Simulation summary

According to DD-PBE0 on HSE06 geometries, a nearest-neighbor Zn<sub>Ga</sub>–Ca<sub>Ga</sub> pair in wurtzite GaN (charge -1, spin 1/2, about Cs symmetry, nucleus: Ga with 4 N at 1.92 to 1.94 Å, 1.92 Å from the atom with the most spin, mean of 2 alike) has a ⁶⁹Ga quadrupole coupling constant of 10.7 MHz and a Voronoi spin population of the atom of -0.005 electrons.